Compound  Space group  System  Method  Remark  Result  measured
Be1 Se2 Zn1  P-4m2  uniaxially strained by +1% along [001]  HSE06  -  calculated band gap 3.48 eV  -
B1 Ni1 Rh2 Y1  P4/mmm  uniaxially strained by -2% along [100]  PBEsol  -  average volume per atom 13.5 Å3/atom  -
Mg2 Nb1 O3  C2/m  -  vdW-DF-cx+U  -  electronic DOS in a window of about ±0.4 eV centered on the Fermi energy 0.151 states/eV per atom  -
Hf3TaN4  Pmm2  +2.25% uniaxial strain along [100]  r2SCAN+D3(BJ)-ATM  -  average volume per atom 11.4 Å3/atom  -
K1 O2 Rh1  R3m  -  revTPSS  -  calculated band gap 1.59 eV  -
hafnium disulphide  C2/m  -  PET-OMAD-S (machine-learned potential)  -  average κL at 300 K 3.725 W/m-K; isotropic average of the lattice thermal conductivity tensor at 300 K in the absence of isotopic disorder 3.738 W/m-K  -
ZrHgSe2  R3m  -  PBEsol  -  GH 8.64 GPa; isotropic Young's modulus in the Voigt–Reuss–Hill (VRH) scheme 22.80 GPa; stiffness matrix element C11 75.30 GPa; stiffness matrix element C12 15.64 GPa; stiffness matrix element C13 5.29 GPa; stiffness matrix element C33 21.72 GPa  -
F4 Ra4 Se1 Te1  Cmmm  -  PBEsol  -  one-third of the trace of the high-frequency dielectric tensor 4.393; mean long-wavelength refractive index 2.096  -
Li2MgPbSe4  I-4  -  SevenNet-l3i5 (machine-learned potential)  -  lowest zone-centre optic mode frequency (negative when imaginary) 61.27 cm^-1  -
S2 Se4 Sn2 Ti1  P3m1  -  PET-OMAD-S+D3(BJ) (machine-learned potential)  without LO-TO splitting  top zone-centre optical mode 328 cm^-1  -
Ba2Bi3  Immm  -1% biaxial strain in the (001) plane  PBEsol  -  electronic DOS in a window of about ±0.2 eV centered on the Fermi energy 0.436 states/eV per atom; elastic strain energy 2.062 meV atom⁻¹; average in-plane normal stress (+ tensile, − compressive) -0.896 GPa  -
Al1 As1 In3 P3  Cm  -  r2SCAN+D3(BJ)  -  formation energy from the elements -0.43 eV/atom  -
Ba3 O9 Sn1 Zr2  P-3m1  -  PBEsol  -  stiffness matrix element C33 276.9 GPa; stiffness matrix element C44 101.9 GPa; Voigt-Reuss-Hill Poisson ratio ν_VRH 0.251; vL (polycrystal) 6.606 km s⁻¹; polycrystalline transverse sound velocity 3.809 km s⁻¹; θD^el 517.7 K  -
Al1 As2 In3 Sb2  P3m1  uniaxially strained by +2% along [0001], zero transverse strain  r2SCAN  -  calculated band gap 0.00 eV  -
C1 Hf2 Zr2  P-3m1  -  PBEsol  -  electronic DOS in a window of about ±0.2 eV centered on the Fermi energy 0.666 states/eV per atom; GH 63.11 GPa; isotropic Young's modulus in the Voigt–Reuss–Hill (VRH) scheme 161.5 GPa; stiffness matrix element C11 242.8 GPa; stiffness matrix element C12 74.40 GPa; stiffness matrix element C13 63.48 GPa  -
Ta2WMoC4  Pmm2  -  MACE-MPA-0 (machine-learned potential)  -  average volume per atom 10.8 Å3/atom  -
MgSm2Y  P4mm  -  PBEsol  -  electronic DOS in a window of about ±0.2 eV centered on the Fermi energy 4.574 states/eV per atom; mean magnitude of the group velocity on the Fermi surface 0.651 10⁵ m/s; spin polarisation near the Fermi level 73.32 %; max. atomic spin moment ms 6.061 μB  -
2H-vanadium disulfide  P63/mmc  -  rVV10  -  magnetic moment per atom 0.29 Bohr magnetons per atom  -
Cr4PtGaS8  F-43m  -  HSE12s  doubtful: the run may have ended in a false, metastable or unconverged electronic or spin state  calculated band gap 0.00 eV  -
Ru3GeSi2  P4/mmm  -  r2SCAN  -  electronic DOS in a window of about ±0.2 eV centered on the Fermi energy 0.127 states/eV per atom; directionally averaged bare plasma frequency 5.807 eV; intraband plasma frequency ωp (E ∥ ab) 5.949 eV; c-axis unscreened plasma energy 5.514 eV; direction-averaged ρλ 16.07 10⁻¹⁶ Ω m²; basal-plane ρλ 15.42 10⁻¹⁶ Ω m²  -
Ni3 Pd1 Zn8  Pm-3m  -  MACE-MPA-0 (machine-learned potential)  -  formation energy from the elements -0.05 eV/atom  -
platinum monosulfide  P42/mmc  -  HSE06  -  calculated band gap 1.63 eV  band gap = 0.64 eV (tetragonal, B17, polycrystal, thermal gap, p-type)
Cd2 Hg4 S3 Se3  P1  -  r2SCAN  -  average volume per atom 27.5 Å3/atom  -
chalcopyrite beryllium silicon nitride  I-42d  -  LDA  -  formation energy from the elements -1.52 eV/atom  -